Computed values

Within r2SCAN+rVV10 with HSE06 band edges, cubic barium sulfide (100) with a tetragonal BaAu2O4(112) overlayer is found to have a valence offset (film less substrate) of -0.35 eV and a conduction offset (film less substrate) of -0.41 eV.
Within r2SCAN+rVV10 with HSE06 band edges, tetragonal barium titanate (110) with a cubic strontium fluoride (110) overlayer is found to have a valence offset (film less substrate) of -3.11 eV and a conduction offset (film less substrate) of 2.68 eV.
Within r2SCAN+rVV10 with HSE06 band edges, R-3c Al2O3(0001) on R-3m RbNdS2(0001) (remark: 4f levels left out) is found to have a valence offset (film less substrate) of -2.67 eV and a conduction offset (film less substrate) of 2.45 eV.
P63/mmc TlInS2(0001) on R3m InSe(0001) was studied in r2SCAN+rVV10 with HSE06 band edges, where its valence offset (film less substrate) equals 1.09 eV and its conduction offset (film less substrate) equals 0.75 eV.
Within r2SCAN+rVV10 with HSE06 band edges, tetragonal Th2N2Te(101) with a monoclinic vanadium pentoxide (001) overlayer is found to have a valence offset (film less substrate) of -2.91 eV and a conduction offset (film less substrate) of -2.12 eV.
Within r2SCAN+rVV10 with HSE06 band edges, trigonal samarium oxysulfide (01-11) with an orthorhombic distrontium silicide (001) overlayer (remark: 4f levels left out) is found to have a valence offset (film less substrate) of 2.60 eV and a conduction offset (film less substrate) of -0.55 eV.
Within r2SCAN+rVV10, tetragonal cadmium tin phosphide (110) with a tetragonal copper indium diselenide (110) overlayer (remark: not checked against measurements) is found to have a valence offset (film less substrate) of 0.41 eV and a conduction offset (film less substrate) of -0.41 eV.
Within r2SCAN+rVV10, tetragonal AlInAs2(001) [zincblende (100)] with a cubic copper(I) iodide (100) overlayer, fit 4 (remark: not checked against measurements) is found to have a valence offset (film less substrate) of 0.98 eV and a conduction offset (film less substrate) of 1.38 eV.
Within r2SCAN+rVV10 with HSE06 band edges, cubic germanium(110) with a cubic copper tantalum sulfide (110) overlayer is found to have a valence offset (film less substrate) of -1.56 eV and a conduction offset (film less substrate) of 0.61 eV.
tetragonal silver aluminum selenide (110) with a tetragonal magnesium silicon arsenide (110) overlayer was studied in r2SCAN+rVV10 with HSE06 band edges (remark: not checked against measurements), where its valence offset (film less substrate) equals 0.63 eV and its conduction offset (film less substrate) equals 0.07 eV.
Within r2SCAN+rVV10 with HSE06 band edges, Cmc21 Si2N2O(110) on Cmcm InBr(010) is found to have a valence offset (film less substrate) of -2.02 eV and a conduction offset (film less substrate) of 3.32 eV.
I-42d AgAlTe2(110) on C2/m As2Te3(201) was studied in r2SCAN+rVV10 with HSE06 band edges, where its valence offset (film less substrate) equals 0.05 eV and its conduction offset (film less substrate) equals 1.34 eV.